| crystal | space group | system | functional | remark | result |
|---|---|---|---|---|---|
| HfWO4 | #47 | - | DFT (r2SCAN) | - | near-Fermi-level density of states (DOS, window half-width ≈ 0.4 eV) 0.472 states/eV per atom |
| Hf2TiNb3N6 | #156 | V_N^{×} center (site 5 of 6), supercell of 48 atoms | DFT (r2SCAN) | - | near-Fermi-level density of states (DOS, window half-width ≈ 0.4 eV) 0.311 states/eV per atom |
| La2BiO2 | I4/mmm | - | DFT (r2SCAN) | - | near-Fermi-level density of states (DOS, window half-width ≈ 0.4 eV) 0.157 states/eV per atom |
| Al4HfZrC5 | #160 | N_C center (site 4 of 5), 6.67% N substitution | DFT (PBEsol) | - | near-Fermi-level density of states (DOS, window half-width ≈ 0.4 eV) 0.101 states/eV per atom |
| ordered Sn0.25Si0.125Ge0.625 | #111 | - | DFT (PBE) | - | near-Fermi-level density of states (DOS, window half-width ≈ 0.4 eV) 0.071 states/eV per atom; E_mix (ref. Si3Ge5 and Sn3Ge5, both P-43m) 25.24 meV/atom |
| GaAlNAs | #156 | Al_Ga^{×} center (4-fold site), supercell of 32 atoms | DFT (r2SCAN) | - | near-Fermi-level density of states (DOS, window half-width ≈ 0.4 eV) 0.074 states/eV per atom |
| Ti3Co3Ge2Si | #143 | Pb_Ge center (next to 6 Co and 3 Ti), 1 out of 6 | rSCAN | - | near-Fermi-level density of states (DOS, window half-width ≈ 0.4 eV) 0.668 states/eV per atom |
| zeta′-Au5Sn | - | In_Sn center, 1 out of 4 | DFT (r2SCAN) | doubtful | near-Fermi-level density of states (DOS, window half-width ≈ 0.4 eV) 0.283 states/eV per atom |
| ordered MgS0.8Te0.2 | #166 | Cu_i^{×} center, supercell of 30 atoms | DFT (PBEsol) | - | near-Fermi-level density of states (DOS, window half-width ≈ 0.4 eV) 0.095 states/eV per atom |
| In2AlNAs2 | #44 | V_N^{×} center, supercell of 30 atoms | DFT (LDA) | - | near-Fermi-level density of states (DOS, window half-width ≈ 0.4 eV) 0.166 states/eV per atom |
| Bi2RuFeO6 | #146 | Cd_Ru center, 1 out of 4 | DFT (PBE) | not the ground state; doubtful | near-Fermi-level density of states (DOS, window half-width ≈ 0.4 eV) 0.468 states/eV per atom; spin polarisation near the Fermi level 4.25 %; total magnetization of the cell 14.72 μB; largest atomic spin magnetic moment 3.426 μB |
| half-Heusler MgCuSb | - | Cd_Cu center, 1 out of 8 | revPBE | - | near-Fermi-level density of states (DOS, window half-width ≈ 0.4 eV) 0.158 states/eV per atom |
| MgYLu | #5 | - | RPBE | - | near-Fermi-level density of states (DOS, window half-width ≈ 0.4 eV) 1.280 states/eV per atom |
| Ta4Nb4SiCN4 | #21 | - | DFT (PBEsol) | - | near-Fermi-level density of states (DOS, window half-width ≈ 0.4 eV) 0.426 states/eV per atom; E_mix (ref. Ta2Nb2CN2 and Ta2Nb2SiN2, both I-4m2) -8.147 meV/atom |
| Ag5Pb2O6 | #162 | V_Pb^{×} center, supercell of 26 atoms | DFT (r2SCAN) | doubtful | near-Fermi-level density of states (DOS, window half-width ≈ 0.4 eV) 0.405 states/eV per atom |
| TaW2Si6 | C2/m | Sc substituting for Ta, 1 in 5 | r²SCAN+D3(BJ)-ATM | - | near-Fermi-level density of states (DOS, window half-width ≈ 0.4 eV) 0.198 states/eV per atom |
| Li2NbOsO6 | #148 | Sb_Nb center, 1 out of 4 | DFT (PBEsol) | - | near-Fermi-level density of states (DOS, window half-width ≈ 0.4 eV) 0.399 states/eV per atom; spin polarisation near the Fermi level 10.85 % |
| Nb3Cl8 (triniobium octachloride) | #164 | V_Cl^{×} center (site 4 of 4), supercell of 44 atoms | PBE+D3(BJ) | doubtful | near-Fermi-level density of states (DOS, window half-width ≈ 0.4 eV) 0.301 states/eV per atom |
| TaSi2 (tantalum disilicide) | #153 | - | DFT (PBEsol) | - | near-Fermi-level density of states (DOS, window half-width ≈ 0.4 eV) 0.306 states/eV per atom |
| Cu2S (dicopper sulfide) | #141 | - | DFT (PBEsol) | - | near-Fermi-level density of states (DOS, window half-width ≈ 0.4 eV) 0.090 states/eV per atom |
| Sr2TaTiO6 | #225 | - | revPBE | - | near-Fermi-level density of states (DOS, window half-width ≈ 0.4 eV) 0.228 states/eV per atom |
| ZrSi2-type hafnium digermanide | - | Bi_Ge center (6-fold site), 12.5% Bi substitution | DFT (PBEsol) | - | near-Fermi-level density of states (DOS, window half-width ≈ 0.4 eV) 0.377 states/eV per atom |
| VCo4Ni3Si4 | #6 | - | DFT (PBE) | - | near-Fermi-level density of states (DOS, window half-width ≈ 0.4 eV) 0.821 states/eV per atom |
| Co2CuAg | Pmm2 | - | WC | - | near-Fermi-level density of states (DOS, window half-width ≈ 0.4 eV) 1.036 states/eV per atom; spin polarisation near the Fermi level -67.91 %; largest atomic spin magnetic moment 1.658 μB |